Simulation summary

Within r2SCAN, Ba2 Hf1 O6 Pd1 (space group No. 225) is found to have a principal EFG component V_zz at the Ba site of 0.00 ×10²¹ V/m², a principal EFG component V_zz at the Pd site of 0.00 ×10²¹ V/m², a principal EFG component V_zz at the Hf site of 0.00 ×10²¹ V/m², a principal EFG component V_zz at the O site of 12.1 ×10²¹ V/m², an asymmetry parameter η of the O EFG tensor of 0.00 and an abs(C_Q) for O of 7.47 MHz.
Ge1 Pt1 Sr1 (space group No. 109) was studied in r2SCAN, where its principal EFG component V_zz at the Sr site equals -2.51 ×10²¹ V/m², its asymmetry parameter η of the Sr EFG tensor equals 0.38, its abs(C_Q) for Sr equals 18.5 MHz, its highest nuclear quadrupole resonance frequency of strontium equals 3.05 MHz, its principal EFG component V_zz at the Ge site equals -6.44 ×10²¹ V/m² and its asymmetry parameter η of the Ge EFG tensor equals 0.94.
Within r²SCAN+rVV10, C₇H₈BBrO₃ (space group No. 2) is found to have a principal EFG component V_zz at the B site of 2.94 ×10²¹ V/m², an asymmetry parameter η of the B EFG tensor of 0.35, an abs(C_Q) for B of 2.89 MHz, a highest nuclear quadrupole resonance frequency of boron of 1.47 MHz, a principal EFG component V_zz at the Br site of 72.4 ×10²¹ V/m² and an asymmetry parameter η of the Br EFG tensor of 0.07.
Pt2 Ti5 V1 (space group No. 115) was studied in r2SCAN, where its principal EFG component V_zz at the V site equals 2.61 ×10²¹ V/m², its asymmetry parameter η of the V EFG tensor equals 0.00, its abs(C_Q) for V equals 3.28 MHz and its highest nuclear quadrupole resonance frequency of vanadium equals 0.704 MHz.
Within r²SCAN+rVV10, Ba13 P22 Si6 Sn8 (space group No. 121) is found to have a principal EFG component V_zz at the Sn site of -17.1 ×10²¹ V/m² and an asymmetry parameter η of the Sn EFG tensor of 0.30.
Within r2SCAN, Mg2AgAl (space group Cmcm) is found to have a principal EFG component V_zz at the Mg site of -0.76 ×10²¹ V/m², an asymmetry parameter η of the Mg EFG tensor of 0.53, an abs(C_Q) for Mg of 3.64 MHz, a highest nuclear quadrupole resonance frequency of magnesium of 1.04 MHz, a principal EFG component V_zz at the Ag site of 1.06 ×10²¹ V/m² and an asymmetry parameter η of the Ag EFG tensor of 0.48.
Al2 Y2 Zn1 (space group No. 71) was studied in r2SCAN, where its principal EFG component V_zz at the Y site equals 1.49 ×10²¹ V/m², its asymmetry parameter η of the Y EFG tensor equals 0.98, its principal EFG component V_zz at the Zn site equals 1.67 ×10²¹ V/m², its asymmetry parameter η of the Zn EFG tensor equals 0.97, its abs(C_Q) for Zn equals 4.92 MHz and its highest nuclear quadrupole resonance frequency of zinc equals 1.31 MHz.
Within r2SCAN, Cu8 Mn1 Zn6 (space group No. 148) is found to have a principal EFG component V_zz at the Mn site of -4.39 ×10²¹ V/m², an asymmetry parameter η of the Mn EFG tensor of 0.00, an abs(C_Q) for Mn of 35.0 MHz, a highest nuclear quadrupole resonance frequency of manganese of 10.5 MHz, a principal EFG component V_zz at the Zn site of -3.45 ×10²¹ V/m² and an asymmetry parameter η of the Zn EFG tensor of 0.81.
Within r2SCAN, Sr2PdPt (space group P21/m) is found to have a principal EFG component V_zz at the Pd site of 7.40 ×10²¹ V/m², an asymmetry parameter η of the Pd EFG tensor of 0.57, an abs(C_Q) for Pd of 118 MHz and a highest nuclear quadrupole resonance frequency of palladium of 33.6 MHz.
double perovskite Ca₃ReO₆ was studied in r2SCAN, where its principal EFG component V_zz at the Re site equals 15.9 ×10²¹ V/m², its asymmetry parameter η of the Re EFG tensor equals 0.59, its abs(C_Q) for Re equals 746 MHz and its highest nuclear quadrupole resonance frequency of rhenium equals 211 MHz.
Ba4 F1 Pt1 (space group No. 63) was studied in r2SCAN, where its principal EFG component V_zz at the F site equals -0.42 ×10²¹ V/m² and its asymmetry parameter η of the F EFG tensor equals 0.72.
Ba1 I6 U1 (space group No. 9) was studied in r²SCAN+rVV10, where its principal EFG component V_zz at the Ba site equals 4.42 ×10²¹ V/m², its asymmetry parameter η of the Ba EFG tensor equals 0.90, its abs(C_Q) for Ba equals 25.2 MHz and its highest nuclear quadrupole resonance frequency of barium equals 14.2 MHz.
Within r2SCAN, O24 P6 Sb1 V3 (space group No. 1) is found to have a principal EFG component V_zz at the Sb site of 1.29 ×10²¹ V/m², an asymmetry parameter η of the Sb EFG tensor of 0.35, an abs(C_Q) for Sb of 17.0 MHz and a highest nuclear quadrupole resonance frequency of antimony of 4.98 MHz.
Within r²SCAN+rVV10, TcC₄H₆S₄ (space group No. 12) is found to have a principal EFG component V_zz at the Tc site of 12.6 ×10²¹ V/m², an asymmetry parameter η of the Tc EFG tensor of 0.69, an abs(C_Q) for Tc of 39.4 MHz and a highest nuclear quadrupole resonance frequency of technetium of 6.30 MHz.
Within r²SCAN+rVV10, O1 Rb6 S6 Si2 (space group No. 14) is found to have a principal EFG component V_zz at the Si site of 0.85 ×10²¹ V/m², an asymmetry parameter η of the Si EFG tensor of 0.20, a principal EFG component V_zz at the O site of 9.85 ×10²¹ V/m², an asymmetry parameter η of the O EFG tensor of 0.11, an abs(C_Q) for O of 6.09 MHz and a highest nuclear quadrupole resonance frequency of oxygen of 1.82 MHz.
Sr2MgPd4Sn3 (space group P-4m2) was studied in r2SCAN, where its principal EFG component V_zz at the Sr site equals 1.01 ×10²¹ V/m², its asymmetry parameter η of the Sr EFG tensor equals 0.73, its abs(C_Q) for Sr equals 7.43 MHz, its highest nuclear quadrupole resonance frequency of strontium equals 1.18 MHz, its principal EFG component V_zz at the Mg site equals 1.03 ×10²¹ V/m² and its asymmetry parameter η of the Mg EFG tensor equals 0.00.